Calculated properties

HfZrO4 (Pc), C on O's site next to F on O's site, polar orthorhombic phase, Hf and Zr in alternate (001) planes, charge 0, spin 1/2, on the O site with 1 Hf and 2 Zr at a mean 2.11 Å and the O site with 2 Hf and 2 Zr at a mean 2.19 Å, about C1 symmetry, nucleus: O with 2 Zr at 2.00 to 2.19 Å and 1 Hf at 2.16 Å, 2.81 Å from the atom with the most spin by DD-PBE0 on HSE06 geometries (remark: this charge is never the stable one) -> isotropic ¹⁷O hyperfine coupling a -7.93 MHz, axial ¹⁷O hyperfine coupling b (A∥ = a + 2b) -3.08 MHz, quadrupole coupling eQVzz/h of ¹⁷O 1.52 MHz, net spin on the atom (in its Voronoi cell) 0.019 electrons
theta-Al2O3, Hf substitutional on Al, charge 0, spin 1/2, on the Al site with 6 O at a mean 1.93 Å, about Cs symmetry, nucleus: O with 3 Al at 1.75 to 1.88 Å, 3.43 Å from the atom with the most spin by DFT-HSE06 -> isotropic ¹⁷O hyperfine coupling a -29.1 MHz, axial ¹⁷O hyperfine coupling b (A∥ = a + 2b) -2.67 MHz, quadrupole coupling eQVzz/h of ¹⁷O 2.95 MHz, field-gradient asymmetry η 0.23, net spin on the atom (in its Voronoi cell) 0.040 electrons, net s spin on the atom (in its PAW sphere) 0.003 electrons
baddeleyite (ZrO2), C substitutional on O adjacent to a Sc substitutional on Zr, charge +1, spin 1, on the O site with 3 Zr at a mean 2.09 Å, about C1 symmetry, nucleus: O with 3 Zr at 2.04 to 2.13 Å, 2.74 Å from the atom with the most spin by DD-PBE0 on HSE06 geometries -> isotropic ¹⁷O hyperfine coupling a -8.02 MHz, axial ¹⁷O hyperfine coupling b (A∥ = a + 2b) -3.39 MHz, quadrupole coupling eQVzz/h of ¹⁷O -0.65 MHz, net spin on the atom (in its Voronoi cell) 0.045 electrons
o-HfO2 (Pca21, orthorhombic), Ti substitutional on Hf adjacent to an O vacancy, charge +1, spin 1/2, on the O site with 4 Hf at a mean 2.18 Å, about C1 symmetry, nucleus: O with 2 Hf at 2.03 to 2.09 Å and 1 Ti at 2.04 Å, 2.04 Å from the atom with the most spin by PBEsol on HSE06 geometries (remark: the electron may be partly the host's own) -> isotropic ¹⁷O hyperfine coupling a 1.88 MHz, axial ¹⁷O hyperfine coupling b (A∥ = a + 2b) -2.22 MHz, quadrupole coupling eQVzz/h of ¹⁷O 1.28 MHz, net spin on the atom (in its Voronoi cell) 0.014 electrons